Q: What does r2SCAN+rVV10 give for CaCuICl2 [P-3m1]?
A: The electron DOS mass is 1.31 m_0, the lightest principal electron mass is 0.71 m_0, the effective electron mass m_n* in the direction of largest mass is 3.30 m_0, the energy of the next band above the CBM at the same k-point, relative to the CBM is 0.85 eV, the hole density-of-states effective mass is 3.77 m_0 and the smallest principal effective mass of holes is 1.63 m_0.

Task: estimate the r²SCAN result for TlFeSe2 [I-4m2].
Answer: electron DOS mass 2.06 m_0, lightest principal electron mass 1.29 m_0, effective electron mass m_n* in the direction of largest mass 10.71 m_0, energy of the next band above the CBM at the same k-point, relative to the CBM 0.18 eV, hole density-of-states effective mass 2.39 m_0 and smallest principal effective mass of holes 0.61 m_0

Q: What does r2SCAN+rVV10 give for α-Cs3Sb2Cl9 [P-3m1]?
A: The electron DOS mass is 2.58 m_0, the lightest principal electron mass is 0.63 m_0, the effective electron mass m_n* in the direction of largest mass is 0.98 m_0, the energy of the next band above the CBM at the same k-point, relative to the CBM is 0.22 eV, the hole density-of-states effective mass is 1.06 m_0 and the smallest principal effective mass of holes is 0.52 m_0.

Q: What does r2SCAN+rVV10 give for TlOBr [R-3m]?
A: The electron DOS mass is 0.15 m_0, the lightest principal electron mass is 0.142 m_0, the effective electron mass m_n* in the direction of largest mass is 0.169 m_0, the energy of the next band above the CBM at the same k-point, relative to the CBM is 2.20 eV, the hole density-of-states effective mass is 6.62 m_0 and the smallest principal effective mass of holes is 2.216 m_0.

Task: estimate the r2SCAN+rVV10 result for BaMn2P2 [I4/mmm].
Answer: electron DOS mass 0.56 m_0, lightest principal electron mass 0.25 m_0, effective electron mass m_n* in the direction of largest mass 0.83 m_0, energy of the next band above the CBM at the same k-point, relative to the CBM 0.72 eV, hole density-of-states effective mass 1.86 m_0 and smallest principal effective mass of holes 0.67 m_0

Q: What does r2SCAN+rVV10 give for YSc2Se3I3 [Pmmn]?
A: The electron DOS mass is 3.06 m_0, the lightest principal electron mass is 1.11 m_0, the effective electron mass m_n* in the direction of largest mass is 8.86 m_0, the energy of the next band above the CBM at the same k-point, relative to the CBM is 0.20 eV, the hole density-of-states effective mass is 0.81 m_0 and the smallest principal effective mass of holes is 0.35 m_0.

Q: What does r²SCAN give for PbInBr3 [R-3]?
A: The electron DOS mass is 3.976 m_0, the lightest principal electron mass is 0.858 m_0, the effective electron mass m_n* in the direction of largest mass is 1.448 m_0, the energy of the next band above the CBM at the same k-point, relative to the CBM is 0.44 eV, the hole density-of-states effective mass is 1.374 m_0 and the smallest principal effective mass of holes is 0.811 m_0.

Q: What does r²SCAN give for Rb3TlF4 [Pm-3m]?
A: The electron DOS mass is 1.96 m_0, the lightest principal electron mass is 0.74 m_0, the effective electron mass m_n* in the direction of largest mass is 0.74 m_0, the energy of the next band above the CBM at the same k-point, relative to the CBM is 1.32 eV, the hole density-of-states effective mass is 0.69 m_0 and the smallest principal effective mass of holes is 0.71 m_0.

Task: estimate the r2SCAN+rVV10 result for Tl2BaBr4 [Pmmn].
Answer: electron DOS mass 1.10 m_0, lightest principal electron mass 0.30 m_0, energy of the next band above the CBM at the same k-point, relative to the CBM 0.48 eV, hole density-of-states effective mass 2.88 m_0, smallest principal effective mass of holes 0.55 m_0 and separation ΔE between the top valence band and the next lower band at the hole band edge 0.00 eV

Q: What does r²SCAN give for LuCuSe2 [P3m1]?
A: The electron DOS mass is 3.104 m_0, the lightest principal electron mass is 0.489 m_0, the effective electron mass m_n* in the direction of largest mass is 7.433 m_0, the energy of the next band above the CBM at the same k-point, relative to the CBM is 1.69 eV, the hole density-of-states effective mass is 1.224 m_0 and the smallest principal effective mass of holes is 0.68 m_0.

Task: estimate the r2SCAN+rVV10 result for SrBi2O4 [C2/m].
Answer: electron DOS mass 1.16 m_0, lightest principal electron mass 0.26 m_0, effective electron mass m_n* in the direction of largest mass 4.67 m_0, energy of the next band above the CBM at the same k-point, relative to the CBM 0.42 eV, hole density-of-states effective mass 4.57 m_0 and smallest principal effective mass of holes 1.15 m_0

Q: What does r2SCAN+rVV10 give for Cd2SnSe4 [I-4]?
A: The electron DOS mass is 0.14 m_0, the lightest principal electron mass is 0.14 m_0, the effective electron mass m_n* in the direction of largest mass is 0.16 m_0, the energy of the next band above the CBM at the same k-point, relative to the CBM is 1.79 eV, the hole density-of-states effective mass is 1.68 m_0 and the smallest principal effective mass of holes is 0.64 m_0.